DFT results

Crystal & Space group & Functional & Result \\
\hline
orthorhombic IrSI & Pmmn & r²SCAN+rVV10 & main component Vzz of the EFG tensor at S -2.39 ×10²¹ V/m²; EFG asymmetry parameter η at the S site 0.07; size of the S NMR quadrupolar coupling CQ 4.02 MHz; max. NQR freq. (S) 2.01 MHz; main component Vzz of the EFG tensor at I -57.5 ×10²¹ V/m²; EFG asymmetry parameter η at the I site 0.06 \\
monoclinic Pd4BBi & C2/c & r²SCAN & main component Vzz of the EFG tensor at B 0.27 ×10²¹ V/m²; EFG asymmetry parameter η at the B site 0.72; size of the B NMR quadrupolar coupling CQ 0.268 MHz; max. NQR freq. (B) 0.145 MHz; main component Vzz of the EFG tensor at Bi -19.7 ×10²¹ V/m²; EFG asymmetry parameter η at the Bi site 0.42 \\
monoclinic Co2Rb3F9 & C2 & r²SCAN+U & main component Vzz of the EFG tensor at Co 20.5 ×10²¹ V/m²; EFG asymmetry parameter η at the Co site 0.29; size of the Co NMR quadrupolar coupling CQ 208 MHz; max. NQR freq. (Co) 44.2 MHz \\
Na3InCl6 & P-31c & r²SCAN+rVV10 & main component Vzz of the EFG tensor at In -1.14 ×10²¹ V/m²; EFG asymmetry parameter η at the In site 0.00; size of the In NMR quadrupolar coupling CQ 21.3 MHz; max. NQR freq. (In) 3.55 MHz; main component Vzz of the EFG tensor at Cl 10.3 ×10²¹ V/m²; EFG asymmetry parameter η at the Cl site 0.20 \\
La3SbP & Pnma & r²SCAN+rVV10 & main component Vzz of the EFG tensor at Sb -5.80 ×10²¹ V/m²; EFG asymmetry parameter η at the Sb site 0.39; size of the Sb NMR quadrupolar coupling CQ 76.2 MHz; max. NQR freq. (Sb) 22.2 MHz; main component Vzz of the EFG tensor at P 1.78 ×10²¹ V/m²; EFG asymmetry parameter η at the P site 0.56 \\
trigonal LaSrCsBr6 & P-31c & r²SCAN+rVV10 & main component Vzz of the EFG tensor at Cs 1.77 ×10²¹ V/m²; EFG asymmetry parameter η at the Cs site 0.00; size of the Cs NMR quadrupolar coupling CQ 0.147 MHz; max. NQR freq. (Cs) 0.031 MHz; main component Vzz of the EFG tensor at Sr 0.21 ×10²¹ V/m²; EFG asymmetry parameter η at the Sr site 0.00 \\
monoclinic ZnIrTi4 & C2/m & r²SCAN & main component Vzz of the EFG tensor at Zn 3.25 ×10²¹ V/m²; EFG asymmetry parameter η at the Zn site 0.69; size of the Zn NMR quadrupolar coupling CQ 9.58 MHz; max. NQR freq. (Zn) 2.67 MHz \\
HfZr2Co & Cmcm & r²SCAN & main component Vzz of the EFG tensor at Hf -2.77 ×10²¹ V/m²; EFG asymmetry parameter η at the Hf site 0.65; size of the Hf NMR quadrupolar coupling CQ 226 MHz; max. NQR freq. (Hf) 46.2 MHz; main component Vzz of the EFG tensor at Zr -4.96 ×10²¹ V/m²; EFG asymmetry parameter η at the Zr site 0.05 \\
tetragonal FeMnTe2 & P-4m2 & r²SCAN+rVV10 & main component Vzz of the EFG tensor at Te -7.08 ×10²¹ V/m²; EFG asymmetry parameter η at the Te site 0.85 \\
LaNdCu2O2Te2 & P4mm & r²SCAN & main component Vzz of the EFG tensor at La 9.84 ×10²¹ V/m²; EFG asymmetry parameter η at the La site 0.00; size of the La NMR quadrupolar coupling CQ 49.0 MHz; max. NQR freq. (La) 10.5 MHz; main component Vzz of the EFG tensor at Cu -0.58 ×10²¹ V/m²; EFG asymmetry parameter η at the Cu site 0.05 \\
Y2Ni2Ag & P4/mbm & r²SCAN & main component Vzz of the EFG tensor at Y 4.56 ×10²¹ V/m²; EFG asymmetry parameter η at the Y site 0.21; main component Vzz of the EFG tensor at Ni 4.88 ×10²¹ V/m²; EFG asymmetry parameter η at the Ni site 0.00; size of the Ni NMR quadrupolar coupling CQ 19.1 MHz; max. NQR freq. (Ni) 9.56 MHz \\
orthorhombic CrSO4 & Cmcm & r²SCAN+U & main component Vzz of the EFG tensor at Cr 8.10 ×10²¹ V/m²; EFG asymmetry parameter η at the Cr site 0.17; size of the Cr NMR quadrupolar coupling CQ 29.4 MHz; max. NQR freq. (Cr) 14.8 MHz; main component Vzz of the EFG tensor at S 0.79 ×10²¹ V/m²; EFG asymmetry parameter η at the S site 0.42 \\